Formula & Symmetry & Case & Theory & Remark & ²⁹Si isotropic hf coupling (A$_{xx}$ + A$_{yy}$ + A$_{zz}$)/3 [MHz] & Silicon-29 dipolar hyperfine coupling constant (A∥ − A$_{iso}$)/2 [MHz] \\
\hline
Si & - & Sc$_\text{Si}$ center, charge 0, spin 1/2, about Cs symmetry, nucleus: Si with 4 Si at 2.35 to 2.36 Å, 5.56 Å from the atom with the most spin, mean of 3 alike & r²SCAN on HSE06 geometries & sensitive to the k-mesh; the isotropic part lacks core polarization & -15.9 & -2.89 \\
4H-SiC & P63mc & Si on C's site next to a vacancy of C, 4H polytype, charge +1, spin 1/2, on the quasi-cubic site of C and the quasi-cubic site of C, about C1 symmetry, nucleus: Si with 4 Si at 2.16 to 2.21 Å, part of the defect, 3.5 Å from the atom with the most spin & DFT-HSE06 & the isotropic part lacks core polarization & -3.48 & -4.33 \\
beta-Si$_{3}$N$_{4}$ & P6$_{3}$/m, hexagonal & Sb$_\text{N}$ center, charge -3, spin 1/2, on the N site with 3 Si at a mean 1.74 Å, about C1 symmetry, nucleus: Si with 3 N at 1.78 to 1.84 Å and 1 Sb at 2.49 Å, 2.49 Å from the atom with the most spin & DD-PBE0 on HSE06 geometries & this charge is never the stable one; the isotropic part lacks core polarization & -84.3 & -14.7 \\